Formula	System	Functional	Remark	Initial-state O 1s core-level shift (CLS) from the mean O binding energy in the defect-free film [eV]	Initial-state oxygen 1s core-electron binding energy minus that of the same atom without the defect [eV]
amorphous InGaZnO4	O atom (bonded to 2 In and 2 Ga; 2.96 Å from the defect) at an O vacancy (charge 0; the missing O was bonded to 1 In, 1 Ga and 1 Zn; nearest metals Ga at 1.8 Å, In at 2.1 Å, Zn at 2.4 Å, Ga at 2.8 Å and Ga at 3.2 Å)	r²SCAN	not checked against measurements; a learned potential made the glass; it may ionize in a larger cell; with the core hole its sign may differ	0.51	-0.11